DFT results

ilmenite-type ZnSnO3 (R-3), Zn-site Sc (Sc_{Zn}), site fraction 1/8 by r²SCAN -> substitution energy -4.18 eV
Ca3Pt2Rh2Ge4 (C2/m), Ge-site Sn (Sn_{Ge}) (3-fold site), site fraction 1/12 by MS-B86bl (remark: doubtful: it includes the strain energy of another functional's geometry) -> substitution energy 0.42 eV
C54 RuAl2, Al-site In (In_{Al}), site fraction 1/32 by SevenNet-l3i5+D3(BJ) (machine-learned potential) -> substitution energy 1.64 eV
ScZn3InO6 (R3m), Au substituting for Zn (site 3 of 3), 1 in 9 by GGA-PBEsol -> substitution energy 4.39 eV
La2ZnO4 (P-1), O-site As (As_{O}) (site 4 of 4), site fraction 1/16 by GGA-PBEsol -> substitution energy 4.41 eV
Be2Si2P3As (C2), Si-site Ge (Ge_{Si}), site fraction 1/16 by GGA-PBEsol (remark: doubtful: the cell isn't fully relaxed) -> substitution energy 0.38 eV
ZrPtIn (F-43m), Pt-site Co (Co_{Pt}), site fraction 1/8 by HSE -> substitution energy 2.71 eV
Ca3Zn2Ga9 (C2/m), Ga-site Hg (Hg_{Ga}) (12-fold site), site fraction 1/18 by r²SCAN+SOC -> substitution energy -0.09 eV
Ca3Pt3Cu (Cmcm), Cu-site Au (Au_{Cu}), site fraction 1/6 by r²SCAN -> substitution energy -0.45 eV
ordered HgS0.25Se0.75 (Pmn21), Se-site Cl (Cl_{Se}) (site 1 of 2), site fraction 1/12 by r²SCAN+D3(BJ) -> substitution energy -0.24 eV
ordered CdS0.5Te0.5 (P3m1), S-site Sb (Sb_{S}) (site 2 of 3), site fraction 1/9 by WC (remark: doubtful: it includes the strain energy of another functional's geometry) -> substitution energy 1.88 eV
B-Ta2O5 (C2/c), Ta-site Ge (Ge_{Ta}), site fraction 1/8 by DFT-LDA (remark: doubtful: it includes the strain energy of another functional's geometry) -> substitution energy 7.63 eV
Cu2HgSiS4 (Pmn21), Hg-site Mn (Mn_{Hg}), site fraction 1/4 by HSE -> substitution energy -1.89 eV
zircon-type BiVO4, vanadium-site Re (Re_{V}), site fraction 1/6 by HSE (remark: doubtful: it includes the strain energy of another functional's geometry) -> substitution energy 5.47 eV
ZrNiCuAl (P-3m1), Al-site Cd (Cd_{Al}) (next to 6 Ni), site fraction 1/8 by GGA-PBEsol -> substitution energy 1.54 eV
Sc3Pt7Si4 (P-1), Sc-site Zr (Zr_{Sc}) (16-fold site), site fraction 1/6 by HSE -> substitution energy 0.53 eV
CrSbSe3 (Pnma), Ti substituting for Cr, 1 in 8 by r²SCAN+rVV10 (remark: doubtful: it includes the strain energy of another functional's geometry) -> substitution energy -0.97 eV
TiNiAg (I4mm), Ni-site Al (Al_{Ni}), site fraction 1/9 by HSE -> substitution energy 0.56 eV
IrB (P63/mmc), B-site O (O_{B}), site fraction 1/16 by r²SCAN -> substitution energy 1.68 eV
Y3Zr3TaN8 (R-3m), Zr-site Nb (Nb_{Zr}), site fraction 1/12 by HSE (remark: doubtful) -> substitution energy 1.42 eV
WMo2CrN4 (P-6m2), P substituting for N (next to 3 Mo and 3 W), 1 in 16 by r²SCAN -> substitution energy 2.53 eV
Sc5Ge3 (P63/mcm), Sc-site Sb (Sb_{Sc}) (8-fold site), site fraction 1/20 by HSE -> substitution energy 2.51 eV
In4Ga2PAs5 (Pmm2), As-site Si (Si_{As}) (site 3 of 5), site fraction 1/10 by HSE (remark: doubtful: it includes the strain energy of another functional's geometry) -> substitution energy 1.90 eV
Si8CGe7 (Pmm2), Si-site Bi (Bi_{Si}) (site 4 of 6), site fraction 1/16 by r²SCAN -> substitution energy 1.69 eV
chalcopyrite CuInTe2, Cu-site Zn (Zn_{Cu}), site fraction 1/8 by HSE -> substitution energy 0.65 eV
WMo3P6As2 (Cm), P-site Se (Se_{P}) (site 2 of 6), site fraction 1/18 by GGA-PBEsol -> substitution energy 1.16 eV
LaRu2AlO6 (Pmn21), La-site Y (Y_{La}), site fraction 1/4 by HSE -> substitution energy -0.61 eV
Ni2AuSn (I4/mmm), Sn-site As (As_{Sn}), site fraction 1/8 by GGA-PBEsol -> substitution energy 0.54 eV
Au7In6Sn2 (R3), Sn-site Sb (Sb_{Sn}) (10-fold site), site fraction 1/4 by OFR2 (remark: doubtful: it includes the strain energy of another functional's geometry) -> substitution energy -0.07 eV
MgNiP (P4/nmm), Mg-site Ca (Ca_{Mg}), site fraction 1/16 by r²SCAN -> substitution energy -0.48 eV
ZnSiO3 ilmenite, Zn-site Sb (Sb_{Zn}), site fraction 1/8 by PET-MAD-S 1.6 (machine-learned potential) -> substitution energy 3.90 eV
MgIn9Ga2 (P4/mmm), Ga-site Zn (Zn_{Ga}), site fraction 1/4 by SOGGA (remark: doubtful: it includes the strain energy of another functional's geometry) -> substitution energy 0.30 eV